Calculated properties

[HISS] Nb2CoSi2 (space group Immm): lowest optical phonon at the zone centre (negative if imaginary) = 128.5 cm⁻¹
[rVV10] InSe (space group C2/m), +1.5% biaxial strain in the (100) plane (remark: doubtful: it relaxed to a cell whose proportions differ from the given one's by over 8%): lowest optical phonon at the zone centre (negative if imaginary) = 51.93 cm⁻¹